Calculated properties

At the r²SCAN level, an O atom (bonded to 1 In, 1 Ga and 1 Zn; 3.23 Å from the defect) at interstitial H (charge -1; as H on metal; nearest metals In at 1.8 Å, Ga at 3.0 Å, Ga at 3.0 Å, In at 3.0 Å and Zn at 3.1 Å) in low-density amorphous InGaZnO4 (4.75 g/cm³) (remark: not checked against measurements; a learned potential made the glass; usually not the lowest form at this charge; without the cell's charged background, about 0.2 eV higher per unit of positive charge; with the core hole its sign may differ) shows an initial-state O 1s core-level shift (CLS) from the mean O binding energy in the defect-free film of -0.31 eV and an O 1s binding energy shift in the initial-state approximation, relative to the same atom without the defect of -0.57 eV.